First-principles data

CH3CHC adsorbed on Ir(111) / rev-vdW-DF2 / shortest bond from adsorbate C to surface Ir 2.00 Å / longest C-C bond length within the adsorbate 1.50 Å / C-H bond length within the adsorbate 1.10 Å